DFT results

1. TaIr3O8 [Cmmm]: PET-OMat-S (machine-learned potential) volume 11.3 Å³/atom